Simulation summary

- thermal ALD of Pt on Pt(111) from Pt(MeCp)(CH3)3, then O2, then CH3OH, doses: 10 Pa for 2 s then 100 Pa for 10 s then 100 Pa for 10 s, with 5 s purges: a mean-field microkinetic model on optB88-vdW//rev-vdW-DF2 (worse than guessing on published processes) (remark: this model missed its lab check; depends on steps whose barriers are unknown; the model has no sink for the precursor's carbon, so any that stays limits growth; self-limited growth, with solid C favoured) net growth per cycle (GPC) of Pt at 200 °C 0.91 atoms/nm²